Within r²SCAN, LaMoN3 [C2/c] is found to have a formation enthalpy of -1.10 eV atom⁻¹. Mg2SnMoSe6 [P-1] was studied in r2SCAN+rVV10, where its formation enthalpy equals -0.88 eV atom⁻¹. ZnGeSiO5 [P21] was studied in r²SCAN, where its formation enthalpy equals -2.20 eV atom⁻¹. Ti2Ta2N3 [R-3m] was studied in r²SCAN, where its formation enthalpy equals -1.51 eV atom⁻¹. YNiZn4 [P-6m2] was studied in r²SCAN, where its formation enthalpy equals -0.38 eV atom⁻¹. YPaZr2O8 [I-4] was studied in r²SCAN, where its formation enthalpy equals -3.84 eV atom⁻¹. Sr3VSb3 [C2/m] was studied in r²SCAN, where its formation enthalpy equals -0.95 eV atom⁻¹. Within r2SCAN+rVV10, TiPt5Te2 [I4/mmm] is found to have a formation enthalpy of -0.65 eV atom⁻¹. RuSi2O7 [P2] was studied in r2SCAN+rVV10, where its formation enthalpy equals -2.13 eV atom⁻¹. Within r2SCAN+rVV10, Fr5InTe4 [I222] is found to have a formation enthalpy of -1.06 eV atom⁻¹. Within r²SCAN, Sr3O2 [P2_1/c] is found to have a formation enthalpy of -2.33 eV atom⁻¹. Within r2SCAN+U, Sr4Ni2O7 [C2/m] is found to have a formation enthalpy of -2.32 eV atom⁻¹.